Calculated properties

- La3Ni (Pnma), (100) surface, 10.5 Å film: PBEsol electronic density of states near the Fermi level (within about 0.2 eV) 1.372 states/eV per atom
- WTaSi(010) (Ima2), slab thickness = 9.0 Å: PBEsol electronic density of states near the Fermi level (within about 0.2 eV) 0.882 states/eV per atom
- Mg2ScSn3 (Cmmm), (010) surface, 7.1 Å film: r2SCAN electronic density of states near the Fermi level (within about 0.2 eV) 0.371 states/eV per atom
- Ir4FeRu(110) (Pmmm), slab thickness = 4.4 Å: LDA+SOC electronic density of states near the Fermi level (within about 0.2 eV) 1.421 states/eV per atom, largest on-site spin moment 2.414 Bohr magnetons, maximum absolute site-resolved orbital moment m_orb 0.099 Bohr magnetons
- Ga3Nb5(101) (I4/mcm), slab thickness = 6.8 Å: r2SCAN electronic density of states near the Fermi level (within about 0.2 eV) 0.799 states/eV per atom
- Pd4La2P3(100) (I-4m2), slab thickness = 8.3 Å: mBEEF electronic density of states near the Fermi level (within about 0.2 eV) 0.506 states/eV per atom
- ordered Zr0.5Ti0.5C(11-20) (R-3m), slab thickness = 8.0 Å: r2SCAN+rVV10 electronic density of states near the Fermi level (within about 0.2 eV) 0.373 states/eV per atom
- SrRuGe3 (I4mm), (100) surface, 11.1 Å film: r2SCAN electronic density of states near the Fermi level (within about 0.2 eV) 0.538 states/eV per atom
- Ti4CrN5 (I4/mmm): LDA (remark: not the ground state) electronic density of states near the Fermi level (within about 0.2 eV) 0.641 states/eV per atom, largest on-site spin moment 0.000 Bohr magnetons
- SrCa2In2Ge (Cmcm), (010) surface, 11.7 Å film: HSE06 electronic density of states near the Fermi level (within about 0.2 eV) 0.311 states/eV per atom
- Ni4MnGe, (100) film, roughly 11 angstroms thick, using the ordered phase's crystallographic axes: HSE06 electronic density of states near the Fermi level (within about 0.2 eV) 0.223 states/eV per atom, spin polarization around the Fermi energy 10.11 %, largest on-site spin moment 3.841 Bohr magnetons
- AlPd6La2 (P-3m1): HSE06 electronic density of states near the Fermi level (within about 0.2 eV) 0.232 states/eV per atom
- Al3NiTi2, (10-10) film, about 9 Å thick, orientation given in the ordered crystal's axes, with copper in place of the outermost aluminum: WC electronic density of states near the Fermi level (within about 0.2 eV) 0.914 states/eV per atom, spin polarization around the Fermi energy -11.91 %, largest on-site spin moment 0.628 Bohr magnetons
- manganese aluminum(110) (Pm-3m), slab thickness = 10.3 Å: r2SCAN electronic density of states near the Fermi level (within about 0.2 eV) 0.510 states/eV per atom, spin polarization around the Fermi energy -29.43 %, largest on-site spin moment 3.887 Bohr magnetons
- Y2IrSi2, (100) film, about 13 Å thick (on the ordered crystal's own axes), with La for the outermost Y: HISS+SOC electronic density of states near the Fermi level (within about 0.2 eV) 0.406 states/eV per atom
- Rh8Ni (I4/mmm), (110) surface, 11.3 Å film: r2SCAN electronic density of states near the Fermi level (within about 0.2 eV) 1.576 states/eV per atom